Calculated properties

α-cristobalite SiO2(101) with a surface fluorine density of 4.9 nm⁻², etch step (*O)2SiF2 + CF4(g) → (*O)SiF3 + *OCF3 (CF4 breaking the Si-O back bond; once the site has reacted with 1 HF), 1.63 nm² cell
functional: transition-state theory on HSE06-D3(BJ)//r2SCAN+rVV10
remark: r2SCAN+rVV10 missed its lab check on barriers
log base 10 of the number of barrier crossings per second per open site from the gas at 25 °C and 1 Torr: -58.2
log base 10 of the number of barrier crossings per second per open site from the gas at 250 °C and 1 Torr: -32.5
log base 10 of the number of barrier crossings per second per open site from the gas at 600 °C and 1 Torr: -18.7
log10 of the rate constant in s⁻¹ for passage from the adsorbed state through the TS at 25 °C: -49.6